Crystal	System	Theory	Change in the vacuum energy level from the adsorbate-free to the adsorbate-covered surface [eV]
hydroxylated α-cristobalite SiO2(101) (single silanols, 4.9 OH/nm²)	intact adsorbed HfCp(NMe2)3, coverage = 0.61/nm2	r²SCAN on r²SCAN+rVV10 geometries	-0.96